Computed values

* S diffusion along the coincident-site Cu(111)/Al2O3(0001) heterointerface (Al-terminated α-Al2O3), surface cell ratio 13:4, misorientation 13.9°, ε1 = -4.2% and ε2 = -4.2% in Al2O3: PBEsol (remark: the same calculation in r2SCAN missed its lab check; an idealized interface; metastable, as the host can rebuild around the defect; the cell's two interfaces act on each other across the thin layer) migration energy of the S interstitial or interstitialcy along [-101] 0.56 eV, migration energy of the S interstitial or interstitialcy along [1-21] 0.56 eV